Simulation summary

monoclinic AlTeBr (P21/c) was studied in r2SCAN+rVV10, where its volume equals 32.3 Å³ per atom.
Within r2SCAN+rVV10, orthorhombic Na2AgBr3 (Immm) is found to have a volume of 24.9 Å³ per atom.